| crystal | space group | system | functional | remark | result |
|---|---|---|---|---|---|
| Cs2AgBiCl6 double perovskite | Fm-3m | - | r2SCAN+rVV10, averaged at 300 K | - | average hole effective mass 0.46 m₀ |
| Na3AlAs2 | Ibam | - | r2SCAN | - | compression modulus 25 GPa |
| trigonal TiV₆Mo₅ | P3m1 | - | r2SCAN | - | E_f -0.08 eV atom⁻¹ |
| MAB phase manganese aluminum boride(1 0 1) slab | - | - | r2SCAN | - | surface formation energy 2.12 J m⁻² |
| orthorhombic Hf₂AlSi | Amm2 | - | r2SCAN | - | magnetic moment 0.00 μB per atom |
| monoclinic Pb₂MgUO₆ | P2₁/c | - | a photodiode's simulation (drift-diffusion, with HSE06's gap and AMSET on r2SCAN's bands) | - | photodiode cut-off frequency 0.79 GHz; η × f_3dB 0.79 GHz; saturation current density J_sat 330.4 A/cm²; QE at 193 nm 100 % |
| TbVO3 | Pnma | - | r2SCAN+U | 4f levels left out | calculated minimum direct energy gap 1.37 eV; calculated SOC-corrected band gap 1.33 eV |
| triclinic ZnCo₃Fe₈O₁₆ | P1 | - | r2SCAN+U with independent particles and r2SCAN+U's gap, at long wavelengths | - | long-wavelength birefringence in the independent-particle approximation 0.034; long-wavelength refractive index (IPA) 2.37 |
| orthorhombic Rh₁₃Pt₃ | Amm2 | - | PBEsol | - | calculated band gap 0.00 eV |
| tetragonal Ag₂MgSiS₄ | I-42m | - | r2SCAN | - | volume per atom 21.7 Å³ per atom |
| NbI4 | Cmc21 | - | r2SCAN+rVV10 | - | κL along a at 300 K (BTE, r2SCAN) 2.83 W/(m K); lattice contribution to the thermal conductivity along b at 300 K (Boltzmann transport, r2SCAN meta-GGA) 0.60 W/(m K); lattice contribution to the c-axis thermal conductivity at 300 K from Boltzmann transport theory at the r2SCAN level 0.45 W/(m K); phonon MFP at 50% of cumulative κL at 300 K from the Boltzmann transport equation with r2SCAN 17.3 nm; directionally averaged lattice thermal conductivity κl at 300 K for a monoisotopic composition (Peierls–Boltzmann equation, r2SCAN) 1.29 W/(m K); four-phonon contribution to the total scattering rate of heat-carrying phonons at 300 K (BTE, r2SCAN) 13.7 % |
| monoclinic Fe₃(P₂O₇)₂ | P2₁/c | - | PBEsol+U, on the structure from r2SCAN+U | - | high-frequency relative permittivity 3.97 |
| cubic Ba₆HfO₈ | Fm-3m | - | Boltzmann equation in r2SCAN | - | proportion of κL due to wave-like phonon tunnelling at 300 K (Boltzmann equation, r2SCAN) 20.85 %; highest-to-lowest directional ratio of lattice thermal conductivity κl at 300 K obtained by solving the BTE with r2SCAN force constants 1.00; lattice thermal conductivity along the least conductive direction at 300 K (r2SCAN) 1.84 W/(m K); average frequency-normalised phonon linewidth at 300 K (Boltzmann transport, r2SCAN) 5.52 %; directionally averaged lattice thermal conductivity κL at 300 K from the r2SCAN phonon BTE 1.84 W/(m K) |
| monoclinic TlInTe | P2₁/c | - | r2SCAN+rVV10 | - | compression modulus 25 GPa |
| rhombohedral Sc₂GeTe₄ | R-3m | - | r2SCAN | - | ρ_calc 5.31 g cm⁻³; signed distance to the hull of all other phases (positive above) 79 meV/atom; atomization energy per atom 3.97 eV atom⁻¹ |
| monoclinic Sr₂V₃O₉ | Cc | - | HSE06, on the structure from r2SCAN+U, of the electrons alone, at long wavelengths | - | birefringence magnitude 0.043; optical index n 1.964 |
| orthorhombic SnGeO₄ | Cmmm | - | AMSET without the carriers' screening of phonons (r2SCAN's bands fitted to HSE06's, with spin-orbit coupling) | - | μe (AMSET, 600 K) 50 cm²/Vs; maximum n-type power factor at 600 K (AMSET) 2.1 μW/(cm K²); n-type Seebeck coefficient S (10¹⁹ cm⁻³, 600 K, AMSET) -180 μV K⁻¹; zT_max (n-type, 600 K, assumed κ_lat) 0.11; AMSET electron mobility along the second-best axis at 600 K 50 cm²/Vs; 1/τ_POP (electrons, pure crystal, 600 K) 133.7 per ps |
| Ti4BN3 | Cmcm | spin-orbit: if heavy | r2SCAN | - | Allen-Dynes logarithmic average frequency ωln (r2SCAN, any SOC correction included) 32.0 meV; clean-limit λL (r2SCAN, SOC-corrected where applicable) 54 nm; r2SCAN superconducting coherence length in the clean limit, including any spin-orbit correction 42 nm; spread of the SC gap Δ(k) over the FS (r2SCAN, incl. any SOC correction) 68 %; r2SCAN λ⟨ω²⟩ with spin-orbit correction where applied 1132 meV²; depairing critical current density in the clean limit 80.71 MA/cm² |
| orthorhombic Zr₆GaC₄ | Cmcm | - | r2SCAN | - | volume per atom 15.2 Å³ per atom |
| In3AlSb4 | P-43m | - | r2SCAN+rVV10 | - | volume per atom 33.2 Å³ per atom |
| hexagonal Th₂PbC | P6₃/mmc | spin-orbit: if heavy | the Boltzmann equation for a metal (on r2SCAN's electron-phonon coupling, with PBEsol's spin-orbit correction) | - | phonon-limited electrical resistivity at 300 K 84.55 micro-ohm cm; r2SCAN electron-phonon resistivity at 300 K in the lowest-resistivity direction, including any SOC correction 60.80 micro-ohm cm; resistivity anisotropy ρ_max/ρ_min (r2SCAN, with any spin-orbit correction) 6.35; electron mean free path λ at 300 K (r2SCAN, with any SOC correction) 3.0 nm; Drude relaxation time at 300 K (r2SCAN, with any spin-orbit correction) 4.3 fs; electrical resistivity of a square nanowire 8 nm wide at 300 K (r2SCAN, with any SOC correction) 72.8 micro-ohm cm |
| tetragonal YCu₂Si₂(1 0 0) slab | P4/nmm | - | r2SCAN | - | electron work function 4.26 eV |
| hexagonal Mg₆IrBi₂(21-30) slab | P-62m | - | r2SCAN | - | surface formation energy 0.57 J m⁻² |
| orthorhombic SrNi₂Al₅ | Immm | - | r2SCAN | - | elastic shear modulus 59 GPa; Young's modulus E 144 GPa |